Calculated properties

1. W2Ir3Co3 (P-6m2), Rh substituting for Ir, 16.7% Rh: OFR2 density of states N(E) averaged over approximately EF ± 0.4 eV 0.661 states/eV per atom, electron spin polarization in an energy window around EF 4.03 %, net spin magnetisation per cell 3.871 μ_B, largest local spin magnetic moment μ_spin 0.781 μ_B
2. ZrS3 (P21/m), Fe substituting for S (site 1 of 3), 2.78% Fe: CAM-B3LYP (remark: doubtful: the k-mesh, or the interpolation on it, may be too coarse) calculated widest DOS gap near the Fermi level EF 4.137 eV, calculated energy gap between occupied and unoccupied states 4.137 eV [experiment: undoped ZrS3 (monoclinic, P21/m): optical gap 2.17 eV (single crystal, optical transmission)]
3. Hf2FeCu (P4/mmm), (110) surface, 8.8 Å film: DFT-HSE06 magnetic moment per atom 0.06 μB per atom
4. Bi1 Cu1 F2 S1(110) surface (Cmcm, No. 63), 14.7 Å film: DFT-r2SCAN conduction band minimum below the vacuum level 3.46 eV
5. Cu1 Rh2 Si1 (P4/mmm, No. 123), Ga substitutional on Si, 1 in 8: DFT-PBEsol density of states N(E) averaged over approximately EF ± 0.4 eV 0.549 states/eV per atom
6. In2 Ni1 Sc2 Sn4 (Cmmm, No. 65): DFT-PBEsol (remark: without LO-TO splitting) top zone-centre optical mode 223 1/cm
7. La1 Zr8(001) surface (I4/mmm, No. 139), 4.5 Å film: DFT-PBEsol WF 3.74 eV
8. ZnSeO3 (zinc selenite) (Pnma, No. 62), Bi substitutional on Zn, 1 in 8: DFT-r2SCAN calculated widest DOS gap near the Fermi level EF 2.498 eV, calculated energy gap between occupied and unoccupied states 0.598 eV
9. MgInVCl6 (P312): DFT-PBEsol calculated band gap 0.00 eV
10. Al1 In1 Te3(010) surface (Cc, No. 9), 6.4 Å film: DFT-HSE06 conduction band minimum below the vacuum level 4.09 eV
11. GeC (P2/m), sheet, 1 layer: r2SCAN+D3(BJ) WF 4.39 eV
12. C2 N1 Y6(010) surface (C2/m, No. 12), 5.3 Å film: DFT-r2SCAN specific surface energy 1.48 J/m²
13. YAgCu (I4mm), (110) surface, 12.5 Å film: DFT (LDA) (remark: doubtful: it includes the strain energy of another functional's geometry) specific surface energy 1.20 J/m²
14. Sc3 Y1 Zn8 (P3m1, No. 156): DFT-HSE06 density of states N(E) averaged over approximately EF ± 0.4 eV 0.551 states/eV per atom
15. Cl2 O2 Os1 (I4/mmm, No. 139), nanosheet, 2 layers: rVV10 (remark: doubtful: the cells may be in different spin or electronic states, so their differences needn't come from the stated change) WF 7.15 eV
16. Bi1 Sb5 Sr8 (I-4, No. 82), neutral Sb antisite on the Sr site (site 1 of 2), 28-atom cell: DFT-r2SCAN avg. 1NN radial relaxation around the defect (+ outward, − inward) -0.067 Å, largest displacement magnitude among host-lattice atoms 0.416 Å